1. Sc$_{4}$AgZn [P4/mmm], substitutional Al on the Zn site, 1 in 4: r2SCAN+SOC (remark: doubtful: it includes the strain energy of another functional's geometry) substitution energy E$_{sub}$ -0.18 eV
2. Ni$_{2}$AuSn [I4/mmm], substitutional Pb on the Sn site, 1 in 8: SG4 (remark: doubtful: it includes the strain energy of another functional's geometry) substitution energy E$_{sub}$ 1.17 eV
3. ScInAl, (11$\bar{2}$0)-oriented film, about 14 Å thick, with Cd for the outermost Al: HSE06 D(E) averaged from about 0.2 eV below to about 0.2 eV above E$_{F}$ 0.412 states/eV per atom
4. Y$_{5}$Sc$_{3}$As$_{8}$ [R$\bar{3}$m], neutral antisite Y on the Sc sublattice, 32-atom cell: MN12-SX theoretical maximum bandgap in the neighbourhood of the Fermi energy 0.202 eV, theoretical HOMO-LUMO energy gap ΔE$_{HL}$ 0.202 eV
5. HoAu$_{2}$ [I4/mmm], (100) surface, 3.7 Å film: PBEsol total magnetic moment per atom 1.18 Bohr magnetons per atom
6. Cd$_{2}$HgO$_{3}$ [R$\bar{3}$m], (11$\bar{2}$0) surface, 5.1 Å film: r2SCAN+rVV10 valence band maximum below the vacuum level 5.28 eV
7. W2Ni5Pt [Fmmm], close pair: EAM (force field) defect–defect interaction energy (negative if attractive) 0.232 eV
8. Pt$_{2}$Pd$_{6}$AsP [Cm]: PET-MAD-S 1.6 (machine-learned potential) G$_{Hill}$ 46.84 GPa, aggregate Young's modulus Y (VRH) 128.1 GPa, maximum phonon frequency at Γ (simulation cell) 291.2 cm⁻¹, PtPd$_{3}$P–PtPd$_{3}$As mixing energy (C2/m endmembers as reference) 3.795 meV/atom, Poisson's ratio (Voigt–Reuss–Hill average) 0.367, longitudinal wave velocity of the polycrystalline aggregate 4.304 km s⁻¹
9. HfMn$_{4}$P$_{2}$ [P4$_{2}$/mnm]: PET-OMat-S (machine-learned potential) enthalpy of formation -0.76 eV/atom
10. SrSnS$_{3}$ [R$\bar{3}$], (11$\bar{2}$0) surface, 10.2 Å film: HSE06 specific surface energy 0.33 J/m²
11. Ti$_{3}$TaMo$_{8}$ [Immm], (001) surface, 4.8 Å film: SG4 D(E) averaged from about 0.2 eV below to about 0.2 eV above E$_{F}$ 1.602 states/eV per atom
12. CsRbSb₂S₄ [C2, monoclinic], (100)-oriented surface, 15.8 Å thick: optPBE-vdW valence band maximum below the vacuum level 4.53 eV